We ran DFT-PBE on Bi1 Cs1 P2 Se6 [P2$_1$] and found that its average distance from the Cs site to its 8 nearest neighbors is 3.854 angstrom.